DFT results

1. Ca$_2$PbTeO$_6$ (R3): r2SCAN shifted to the HSE06 gap long-wavelength refractive index 1.99, high-frequency relative permittivity 3.97, n(589 nm) 2.05, birefringence in the long-wavelength limit 0.033, refractive-index anisotropy at 589 nm 0.029, Abbe number 22
2. Ba3La4O9 (R3): r2SCAN shifted to the HSE06 gap long-wavelength refractive index 1.94, high-frequency relative permittivity 3.75, n(589 nm) 1.98, birefringence in the long-wavelength limit 0.013, refractive-index anisotropy at 589 nm 0.014, Abbe number 34
3. Na$_2$USiO$_6$ (P4$_2$/m): r2SCAN shifted to the HSE06 gap long-wavelength refractive index 1.76, high-frequency relative permittivity 3.11, n(589 nm) 1.79, birefringence in the long-wavelength limit 0.066, refractive-index anisotropy at 589 nm 0.063, Abbe number 34
4. monoclinic ZrMo$_2$O$_8$ (C2/c): r2SCAN shifted to the HSE06 gap long-wavelength refractive index 2.18, high-frequency relative permittivity 4.77, n(589 nm) 2.25, birefringence in the long-wavelength limit 0.160, refractive-index anisotropy at 589 nm 0.179, Abbe number 24